Simulation summary

PBEsol gives Ta diffusion in bulk Ir (remark: the same calculation in r2SCAN missed its lab check) an activation energy for migration of the Ta–vacancy pair on Ir sites of 2.95 eV.